First-principles data

## CoMoO3(SeO3)·H2O (space group P-1, #2)
r2SCAN+U results
field gradient Vzz (Mo): 8.63 ×10²¹ V/m²
field gradient's asymmetry (Mo): 0.62
quadrupole coupling size (Mo): 4.59 MHz
highest NQR line (Mo): 1.29 MHz
field gradient Vzz (Se): -37.5 ×10²¹ V/m²
field gradient's asymmetry (Se): 0.48

## Ag3InTiTe4 (space group P-43m)
r2SCAN+rVV10 results
formation energy: -0.27 eV per atom

## InBa2SbO (space group P2_1/m, #11)
r2SCAN+rVV10 shifted to the HSE06 gap results
refractive index at long wavelengths: 3.17
electronic permittivity: 10.1
refractive index at 589 nm: 3.38
birefringence at long wavelengths: 0.622
birefringence at 589 nm: 0.960
onset of direct absorption at 1 per μm: 0.68 eV

## In3ZnPt12 (space group P4/mmm, #123)
DFT (r2SCAN) results
resistivity times mean free path along worst axis: 12.7 ×10⁻¹⁶ Ω m²

## AlCoNi2 (space group I4/mmm, #139)
DFT (r2SCAN) results
shear modulus: 82.6 GPa
Young's modulus: 217 GPa
Poisson ratio: 0.31
density: 7.57 g/cm³
hydrostatic bulk modulus: 191 GPa
universal anisotropy index: 1.8

## GaIrRhMg (space group F-43m, #216)
DFT (r2SCAN) results
absorption of a small sphere in water (400 to 700 nm): 19 μm²/μm³
absorption of a small sphere in water (700 to 1350 nm): 7.9 μm²/μm³

## Pt4La2AsP3 (space group P-4m2, #115)
DFT (r2SCAN) results
permittivity at 633 nm (ε1): 3.4
permittivity at 633 nm (ε2): 14

## Mo2NpLiO8 (space group C2, #5)
r2SCAN shifted to the HSE06 gap results
calculated onset above band gap: 0.05 eV
onset of direct absorption at 10 per μm: 1.81 eV
direct absorption at 589 nm: 15 per μm
efficiency of an ideal solar cell 0.5 μm thick by direct absorption: 27.8 %

## SnY5Se5 (space group C2/m, #12)
r2SCAN+rVV10 results
states at Fermi level with spin-orbit coupling: 0.20 per eV per atom

## Pt12InSn3 (space group P4/mmm)
DFT (r2SCAN) results
colour CIELAB (L*): 84
colour CIELAB (a*): -3
colour CIELAB (b*): 3
colour CIELAB (C*): 4

## Sc2SnSe4 (space group C2/m)
r2SCAN+rVV10 results
hole mass (at 12° from a): 0.31 m_e
hole mass (at 12° from the normal to the ab plane): 0.82 m_e
hole mass (along b): 0.83 m_e

## SmHIBr (space group R3m, #160)
hybrid DFT (HSE06) results
remark: 4f levels left out
calculated least direct gap: 4.28 eV
calculated band gap with spin-orbit coupling: 3.83 eV
calculated least direct gap with spin-orbit coupling: 4.05 eV